Computed values

Task: estimate the PBEsol on rescaled r²SCAN geometries result for He at a vacancy trap on the Al sublattice of Ir-Al compound IrAl (Pm3̄m) (He next to 8 Ir and 6 Al) (remark: not checked against measurements; the real crystal is probably full of vacancies, unlike this ideal one).
Answer: binding energy E_b between the vacancy and the He interstitial (zero-point vibrations omitted, positive if binding is favourable) 4.13 eV and zero-point-corrected vacancy binding energy E_bind of interstitial He (ZPE from r2SCAN, positive when binding is favorable) 4.17 eV

Q: What does PBEsol on rescaled r²SCAN geometries give for He at a vacancy trap on the Ta sublattice of tantalum(IV) carbide (TaC) (Fm3̄m) (He next to 6 C) (remark: not checked against measurements)?
A: The binding energy E_b between the vacancy and the He interstitial (zero-point vibrations omitted, positive if binding is favourable) is 5.02 eV and the zero-point-corrected vacancy binding energy E_bind of interstitial He (ZPE from r2SCAN, positive when binding is favorable) is 5.05 eV.

Task: estimate the r²SCAN+rVV10 on rescaled r²SCAN geometries result for He at a vacancy trap on the Mo sublattice of trimolybdenum silicide (Mo₃Si) (Pm3̄n) (He next to 2 Mo and 4 Si) (remark: not checked against measurements).
Answer: binding energy E_b between the vacancy and the He interstitial (zero-point vibrations omitted, positive if binding is favourable) 4.24 eV and zero-point-corrected vacancy binding energy E_bind of interstitial He (ZPE from r2SCAN, positive when binding is favorable) 4.25 eV

Q: What does PBEsol on rescaled r²SCAN geometries give for He at a vacancy trap on the Hf sublattice of hafnium(III) nitride (HfN) (Fm3̄m) (He next to 6 N) (remark: not checked against measurements)?
A: The binding energy E_b between the vacancy and the He interstitial (zero-point vibrations omitted, positive if binding is favourable) is 3.60 eV and the zero-point-corrected vacancy binding energy E_bind of interstitial He (ZPE from r2SCAN, positive when binding is favorable) is 3.65 eV.

Q: What does r²SCAN give for He trapped at a vacancy of Al in TiAl (P4/mmm) (He next to 5 Ti and 7 Al, one Ti atom moved from its own site to a site of Al) (remark: not checked against measurements; run without spin, though r2SCAN would give the crystal moments)?
A: The binding energy E_b between the vacancy and the He interstitial (zero-point vibrations omitted, positive if binding is favourable) is 2.16 eV and the E_bind(He_i–vacancy) incl. ZPE (attraction positive) is 2.21 eV.

Task: estimate the r²SCAN+rVV10 on rescaled r²SCAN geometries result for He at a vacancy trap on the Co sublattice of cobalt disilicide (CoSi₂) (Fm3̄m) (He next to 8 Si and 5 Co) (remark: not checked against measurements; a site further from the vacancy may bind it more).
Answer: binding energy E_b between the vacancy and the He interstitial (zero-point vibrations omitted, positive if binding is favourable) -0.04 eV and zero-point-corrected vacancy binding energy E_bind of interstitial He (ZPE from r2SCAN, positive when binding is favorable) -0.04 eV

Task: estimate the r²SCAN+rVV10 on rescaled r²SCAN geometries result for He at a vacancy trap on the W sublattice of tungsten silicide (WSi₂) (I4/mmm) (He next to 10 Si and 4 W) (remark: not checked against measurements).
Answer: binding energy E_b between the vacancy and the He interstitial (zero-point vibrations omitted, positive if binding is favourable) 4.51 eV and zero-point-corrected vacancy binding energy E_bind of interstitial He (ZPE from r2SCAN, positive when binding is favorable) 4.55 eV

Q: What does RPBE on rescaled r²SCAN geometries give for He at a vacancy trap on the Al sublattice of rhodium aluminide (RhAl) (Pm3̄m) (He next to 8 Rh and 6 Al) (remark: not checked against measurements)?
A: The binding energy E_b between the vacancy and the He interstitial (zero-point vibrations omitted, positive if binding is favourable) is 3.65 eV and the zero-point-corrected vacancy binding energy E_bind of interstitial He (ZPE from r2SCAN, positive when binding is favorable) is 3.68 eV.